DFT results

formula; space group; case; theory; remark; result
trigonal Ga₅AlN₆; P3m1, trigonal; -2.4% equibiaxial strain in (0001); DFT-PBEsol; -; "strain-induced change in total energy 18.68 meV per atom; average in-plane normal stress (+ tensile, − compressive) -11.37 GPa"
Zn3MnO4; Pm-3m; -; DFT-PBEsol; doubtful; electronic density of states near the Fermi level (within about 0.4 eV) 0.090 states/eV per atom